DFT results

| Crystal | Space group | Case | Method | Remark | E_form [eV] |
|---|---|---|---|---|---|
| RuNi2Cu | P-6m2 | neutral Ni vacancy, 36-atom cell, from the pure elements | DFT (PBEsol) | - | 1.78 |
| cubic ruthenium germanide (Ru3Ge7) | Im-3m, cubic | neutral missing germanium atom (7-fold site), 40-atom simulation cell, Ge-rich chemical potentials | DFT-LDA | doubtful: it includes the strain energy of another functional's geometry | 2.63 |
| LaAg2Al2 | P4/nmm | neutral Ag vacancy (5-fold site), 40-atom cell, from the pure elements | AM05 | doubtful: it includes the strain energy of another functional's geometry | 1.32 |
| tetragonal gallium aluminum nitride (GaAl3N4) | I-42m, tetragonal | neutral antisite aluminum on the gallium sublattice, 40-atom supercell, referenced to the pure elements | MACE-MPA-0+D3(BJ) (machine-learned potential) | - | -1.82 |
| monoclinic Sc6PTe3Se2 | C2/m, monoclinic | neutral antisite tellurium on the selenium sublattice, 36-atom supercell, referenced to the pure elements | SOGGA | doubtful: it includes the strain energy of another functional's geometry | 0.93 |
| tetragonal lanthanum aluminum silicide (LaAl3Si) | I4mm, tetragonal | neutral missing lanthanum atom, 25-atom supercell, referenced to the pure elements | DFT (PBEsol) | - | 3.37 |
| trigonal hafnium zirconium tantalum nitride (Hf3Zr2TaN6) | P3m1, trigonal | neutral antisite hafnium on the zirconium sublattice (site 2 of 2), 48-atom supercell, referenced to the pure elements | DFT (PBEsol) | - | 0.06 |
| monoclinic magnesium vanadium chloride (MgV2Cl6) | C2/m, monoclinic | neutral missing vanadium atom, 27-atom supercell, referenced to the pure elements | MACE-MPA-0+D3(BJ) (machine-learned potential) | not the ground state | 0.05 |
| orthorhombic hafnium niobium titanium oxide (HfNbTi2O8) | Immm, orthorhombic | neutral antisite hafnium on the titanium sublattice, 36-atom supercell, referenced to the pure elements | r²SCAN+rVV10 | doubtful: it includes the strain energy of another functional's geometry | -1.17 |
| tetragonal lanthanum gold germanide (LaAu2Ge2) | P4/nmm, tetragonal | neutral missing gold atom (4-fold site), 30-atom supercell, referenced to the pure elements | PET-OMAD-S (machine-learned potential) | - | 0.92 |
| trigonal Hf3Zr2Se6Te4 | P3m1, trigonal | neutral missing selenium atom (site 1 of 6), 45-atom supercell, referenced to the pure elements | r²SCAN+D3(BJ) | - | 4.15 |
| hexagonal NbW3S6Se2 | P-6m2, hexagonal | neutral missing selenium atom, 36-atom supercell, referenced to the pure elements | hybrid DFT (HSE06) | doubtful: it includes the strain energy of another functional's geometry | 2.00 |
| rhombohedral Sn4S3Se4Te | R3m, rhombohedral | neutral antisite tellurium on the tin sublattice (next to 3 S and 3 Se), 24-atom supercell, referenced to the pure elements | PET-MAD-S 1.6 (machine-learned potential) | - | 1.41 |
| cubic CaYAgIn intermetallic | F-43m, cubic | neutral missing silver atom, 32-atom supercell, referenced to the pure elements | r²SCAN+D3(BJ)-ATM | - | 1.04 |
| tetragonal La3Si2N3O4 | I-4m2, tetragonal | neutral interstitial hydrogen, 48-atom supercell, referenced to the pure elements | PET-OMAD-S (machine-learned potential) | - | -0.18 |
| tetragonal V3W intermetallic | P4/mmm, tetragonal | neutral antisite vanadium on the tungsten sublattice, 32-atom simulation cell, W-rich chemical potentials | hybrid DFT (HSE06) | doubtful: it includes the strain energy of another functional's geometry | 0.20 |
| C49 TiSi2 | Cmcm | neutral Si vacancy (8-fold site), 30-atom cell, Ti-rich | AM05 | doubtful: it includes the strain energy of another functional's geometry | 0.72 |
| orthorhombic Hf2Ti2Al3 intermetallic | Cmmm, orthorhombic | neutral antisite aluminum on the titanium sublattice, 28-atom supercell, referenced to the pure elements | hybrid DFT (HSE06) | doubtful: it includes the strain energy of another functional's geometry | 0.71 |
| tetragonal LaTi2Rh2 intermetallic | I4/mmm, tetragonal | neutral antisite titanium on the lanthanum sublattice, 25-atom supercell, referenced to the pure elements | DFT (PBEsol) | doubtful: a missing or small moment may come from starting with too little spin, or none | 2.03 |
| orthorhombic lead tin sulfide (Pb4Sn3S7) | Imm2, orthorhombic | neutral antisite sulfur on the lead sublattice (site 3 of 4), 28-atom supercell, referenced to the pure elements | hybrid DFT (HSE06) | doubtful: it includes the strain energy of another functional's geometry | 3.18 |
| trigonal potassium hexahydridosilicate | P-3m1, trigonal | neutral missing silicon atom, 54-atom supercell, referenced to the pure elements | DFT (PBEsol) | - | 1.84 |
| tetragonal barium iridium oxide (Ba2IrO4) | P4/mmm, tetragonal | neutral missing oxygen atom, 28-atom supercell, referenced to the pure elements | DFT (PBEsol) | not the ground state | 3.30 |
| tetragonal HfPd9Sn2 intermetallic | P4/mmm, tetragonal | neutral missing palladium atom (site 3 of 4), 24-atom supercell, referenced to the pure elements | DFT (r2SCAN) | - | 1.39 |
| tetragonal Mg5IrPt4 intermetallic | P4/mmm, tetragonal | neutral missing iridium atom, 40-atom supercell, referenced to the pure elements | DFT (r2SCAN) | - | 0.55 |
| SrCaAg2As2 | P-3m1 | neutral As interstitial, 24-atom cell, from the pure elements | DFT-LDA | doubtful: it includes the strain energy of another functional's geometry | 1.14 |
| CaPS3 | - | neutral missing calcium atom in a sheet, 40-atom supercell, referenced to the pure elements | DFT-LDA | doubtful: it includes the strain energy of another functional's geometry | 7.13 |
| cubic strontium tantalum oxide (Sr3Ta4O12) | Im-3, cubic | neutral missing strontium atom, 38-atom supercell, referenced to the pure elements | SevenNet-0 (machine-learned potential) | doubtful | 1.91 |
| triclinic yttrium hafnium zirconium nitride (YHf2Zr3N6) | P-1, triclinic | neutral missing zirconium atom (site 2 of 2), 36-atom supercell, referenced to the pure elements | DFT (r2SCAN) | - | 2.31 |
| tetragonal In4NPAs2 | P-42m, tetragonal | neutral missing indium atom, 32-atom supercell, referenced to the pure elements | r²SCAN+D3(BJ)-ATM | - | 3.55 |
| trigonal RaAlO6I | P312, trigonal | neutral iodine interstitial, 27-atom supercell, referenced to the pure elements | DFT (PBEsol) | doubtful: the cell's symmetry or starting geometry may have kept it from a lower structure | 3.54 |
| orthorhombic WMoRu5Co intermetallic | Amm2, orthorhombic | neutral missing ruthenium atom (site 1 of 3), 32-atom supercell, referenced to the pure elements | DFT (PBEsol) | - | 3.02 |
| BaGeP2 | I-42d | neutral Ge vacancy, 32-atom cell, from the pure elements | DFT (r2SCAN) | - | 3.39 |